CH₂ on trimethylsilylated α-cristobalite SiO₂(101) (2.4 OSiMe3 and 2.4 OH per nm²) (associative (non-dissociative) adsorption at 0.61 nm⁻²) was studied in r2SCAN+rVV10 (remark: distant slab atoms move, so it may depend on the cell's size; one of several forms of this termination; at best metastable, as a reacted form is lower in r2SCAN+rVV10), where its minimum nonbonded C(ads)···H(surf) distance equals 2.19 Å and its largest Δr(C–H) upon adsorption equals 0.003 Å.
Within r2SCAN+rVV10, a 2-atom Zn cluster on Cu(100) (unreacted with the surface) (remark: this method missed its lab check) is found to have an energy of the heaped or upright form relative to the flat-lying form of 1.34 eV.
The recoil ejection of O from the surface of chlorinated rutile TiO2(110), with 2.6 terminal Cl and 2.6 bridging Cl per nm² (1.15 nm² slab at 0 K, O launched along the outward normal from 1.26 Å below the top atom, 2 bonds to substrate Ti) was studied in r²SCAN (remark: not checked against measurements), where its unrelaxed removal energy of neutral O (all atoms fixed) equals 7.87 eV.
the aqueous cleavage of the Ge-O bond of GeH2(GeH3)-OH (a cluster model of germanium) by OH⁻ (3 further explicit waters, etchant at 1 mol/L, associative path) was studied in LC-ωPBE-D3(BJ)/SMD//B3LYP-D4 (remark: this method missed its lab check; the change with temperature is unreliable), where its log₁₀(k_TST/s⁻¹) per bond (80 °C, [etchant] = 1 M) equals 4.6.
An ordered monolayer of the sulfonic acid C8H18O3S (R-SO3H → RSO3* + H*, R = octyl, H* on a surface anion) on clean rutile SnO₂(110) was studied in BEEF-vdW on rev-vdW-DF2 geometries (remark: not checked against measurements; sensitive to the slab's thickness; a small difference, which magnifies errors; at one density or more, not every molecule is bonded to the surface), where its differential reaction energy per molecule from 3.11 to 4.66 molecules/nm² (negative = favorable) equals -1.0 eV.
A Tc substitutional in Ge (total magnetic moment 1 μB for q = 0 and 0 μB for q = -1) was studied in HSE06, where its (-1/0) acceptor level above the valence band equals 0.10 eV and its (-1/0) acceptor level below the conduction band equals 0.69 eV.
Within rev-vdW-DF2, the band of the rock of SiH3 bonded to Si (2 modes per cell) at the reacting site after the step Si2H6(g) → Si2H5* + H* (at two bonded surface atoms (bare Si and bare Ge)) on Si(110) covered with hydrogen except at the reacting site (A_cell = 1.3 nm²) (remark: not checked against measurements; the product may have lower forms) is found to have an infrared band strength per cell for out-of-plane polarisation of 9.7 km/mol.
A Ta atom (bonded to 5 N, and to N of the surface) of intact adsorbed Ta(NMe2)5 on bare cubic TaN(100), distorted (coverage 0.65 per nm²) was studied in RPBE ΔSCF on r2SCAN+rVV10 geometries (remark: its lab check passed, but had no case like this; the thin slab distorts; the surface is metastable, as it has a lower form; partly dissociated, with a bond stretched by over 18%; the slab is probably too thin, so it may be 0.4 eV off; less sure for a transition metal in a compound), where its ΔBE(Ta 4f7/2) vs. the substrate peak equals 0.36 eV.
polar orthorhombic (Pca21) HfO₂ with Ho on 18.8% of the cation sites and compensating vacancies on 4.69% of the O sites (at zero stress, single quasirandom Hf₂₆Ho₆O₆₁ supercell without domain walls, tensor axes: 1 long axis, 3 along P (P = 0 in fluorite)) was studied in r2SCAN+rVV10 (remark: not checked against measurements; the polar phase is strongly distorted), where its elastic tensor component C44 equals 76 GPa, its elastic tensor component C55 equals 63 GPa and its elastic tensor component C66 equals 85 GPa.
Within r2SCAN+rVV10, the etch step HCl(g) → Cl (on 1 Y) + H (on 1 O) (HCl splitting its H-Cl bond, starting over Y and O) on fluorinated bixbyite Y2O3(111), with 9.3 F per nm² (1.94 nm² cell) (remark: the surface has many forms, and lower ones may exist) is found to have a ZPVE correction to ΔE_rxn (product relative to separated reactants) of 0.14 eV.
Within PBEsol on HSE06 geometries, Fe incorporated on the Mg sublattice in MgO (charge +2, spin 2, about D4h symmetry, nucleus: Mg with 6 O at 2.06 to 2.16 Å, 4.25 Å from the atom with the most spin, mean of 2 alike) is found to have a ²⁵Mg quadrupolar coupling constant C_Q of 1.79 MHz and a net spin within the atom's Voronoi cell of 0.007 electrons.
Within r2SCAN on HSE06 geometries, Pd incorporated on the Zr sublattice in m-ZrO₂ (charge -3, spin 1/2, about C1 symmetry, nucleus: O with 2 Zr at 1.95 to 2.06 Å and 1 Pd at 2.09 Å, 2.09 Å from the atom with the most spin) (remark: in a test radical the isotropic part was over 25% off the all-electron value) is found to have an isotropic hyperfine interaction with the oxygen-17 nucleus of -47.3 MHz and a ¹⁷O anisotropic HFCC A_aniso (A∥ = A_iso + 2A_aniso) of -6.80 MHz.
the gas-phase reaction Mo(N(CH3)2)4 + C6H5OH → Mo(OC6H5)(N(CH3)2)3 + HN(CH3)2 (second reactant: a molecular model of a phenolic hydroxyl; surface modeled: an oxidised carbon mask, or a resist) was studied in ωB97M-V//ωB97X-D3(BJ) (remark: not checked against measurements), where its reaction enthalpy ΔH_r (298 K) equals -28.0 kJ mol⁻¹, its Gibbs free energy change for the reaction at 100 °C and 1 bar equals -30.1 kJ mol⁻¹, its Gibbs free energy change for the reaction at 200 °C and 1 bar equals -30.1 kJ mol⁻¹, its Gibbs free energy change for the reaction at 300 °C and 1 bar equals -29.9 kJ mol⁻¹ and its Gibbs free energy change for the reaction at 400 °C and 1 bar equals -29.6 kJ mol⁻¹.
Within PBEsol at r2SCAN's lattice, a complex of Al incorporated on the La sublattice and Ge incorporated on the La sublattice in A-La₂O₃ (charge -1, C1 but nearly Cs symmetry, local vibrational mode: the 3rd highest of 4, mainly a stretch of O-Al) (remark: its lab check passed, but had no case like this) is found to have a harmonic wavenumber ν̃ of 629 1/cm.
An O atom (bonded to 1 Ga and 3 Zn at 1.89 to 2.10 Å) in amorphous gallium-zinc oxide (1:1 Ga:Zn) (undefected host, quenched structure no. 6) was studied in LAK on r2SCAN geometries (remark: such values missed their lab check; a learned potential made the glass; the sign means little, as η is near 1), where its nuclear quadrupole coupling constant C_Q of ¹⁷O equals -3.29 MHz.
Within DD-PBE0 on HSE06 geometries, interstitial Au in 4H-SiC [P63mc] (4H polytype, charge 0, spin 1/2, about C1 symmetry, nucleus: Au with 3 C at 1.98 to 2.41 Å and 4 Si at 2.15 to 2.58 Å, part of the defect, 2.15 Å from the atom with the most spin) (remark: this charge is never the stable one) is found to have a net spin within the atom's Voronoi cell of 0.006 electrons.
Within RPBE on r2SCAN geometries, interstitial Zn in amorphous Ru₅₀Ti₅₀ (inserted into the largest voids, then relaxed, average over sites) (remark: the same calculation in r2SCAN missed its lab check; a learned potential made the glass; some hops don't start from their lowest state; single hops understate the barrier to diffusion) is found to have an activation energy of the lowest-barrier elementary jump of 0.93 eV.
Within RPBE//rev-vdW-DF2, CHCHNCH adsorbed on the Al-terminated NiAl(100) surface (remark: the same calculation in rev-vdW-DF2 missed its lab check) is found to have an E_form (ref. CH₄(g), NH₃(g), H₂(g)) of 4.01 eV.
a lone Mn adatom at a square-microfaceted A step on Rh(111) was studied in PBEsol (remark: the same calculation in r2SCAN+rVV10 missed its lab check on metal adatoms), where its energy change on adsorbing a free atom at the step's foot (negative if bound) equals -4.963 eV.
the gas-phase abstraction Rh(EtCp)(chd) + H → Rh(cyclo[CH2CHCHCHCHCH])(EtCp) + H2 (chd: 1,3-cyclohexadiene) was studied in transition-state theory with Eckart tunneling on ωB97M-V//ωB97X-D3(BJ) (remark: not checked against measurements), where its log10 of the high-pressure-limit rate constant (cm³ molecule⁻¹ s⁻¹) at 100 °C equals -12.7, its log10 of the high-pressure-limit rate constant (cm³ molecule⁻¹ s⁻¹) at 200 °C equals -12.3, its log10 of the high-pressure-limit rate constant (cm³ molecule⁻¹ s⁻¹) at 300 °C equals -12.0 and its log10 of the high-pressure-limit rate constant (cm³ molecule⁻¹ s⁻¹) at 400 °C equals -11.8.
An ordered monolayer of the thiol C11H22S (R-SH → RS* + ½ H2, R = undec-10-enyl) on clean Al(111) single-crystal surface (1-molecule cell, 3.63 molecules/nm²) was studied in r2SCAN+rVV10 on rev-vdW-DF2 geometries (remark: not checked against measurements), where its bare-substrate work function equals 4.17 eV.
Within HSE06, an Al atom (bonded to 4 O at 1.71 to 1.72 Å; 2.2 Å from the defect's centre; 1.5 Å into the amorphous Al2O3 from the interface) at an O vacancy (charge +2; 2.0 Å into the amorphous Al2O3 from the interface) in a stack of a-ZrO₂/a-Al₂O₃ stack (remark: one small model of the interface; includes a wider rearrangement of the stack) is found to have an IAO partial charge on Al in the ground state of 1.30 e.
Within RPBE//rev-vdW-DF2, the reaction WOCl4* + Si* → WOCl3* + SiCl* on Si-terminated tetragonal WSi2(112) precovered with 12.1 O per nm² (lateral cell area: 1.24 nm²) (remark: the surface itself rearranges; the layer rearranges into a higher form than its reference, and a lower one may exist; an adsorbed state may be short-lived; the barrier may be far too high, as the path may not begin at the reactant's lowest pose; may include a further rebuilding of the surface; a lower path may have been missed) is found to have an E_a,rev (from separately adsorbed products) of 3.99 eV.
An ordered monolayer of the carboxylic acid C13H26O2 (R-COOH → RCOO* + ½ H2, R = dodecyl) on bare Ir(111) was studied in BEEF-vdW on rev-vdW-DF2 geometries (remark: this kind of calculation missed its lab check), where its most favourable monolayer density in terms of energy per molecule (of 3.93, 4.49 and 5.24) equals 5.24 molecules/nm².